Calculated properties

* rhombohedral CaCl6Rb4 in R-3c: TDDFT on the F centre (PBE0, in an embedded cluster) mean F-band absorption energy E_abs from time-dependent DFT 2.47 eV, position of the lowest-energy component of the F-center band from time-dependent DFT 2.35 eV, F-center band splitting (TDDFT) 0.28 eV
* cubic ordered LiBr0.25Cl0.75 in Pm-3m: TDDFT on the F centre (PBE0, in an embedded cluster) mean F-band absorption energy E_abs from time-dependent DFT 3.53 eV, position of the lowest-energy component of the F-center band from time-dependent DFT 3.53 eV, F-center band splitting (TDDFT) 0.00 eV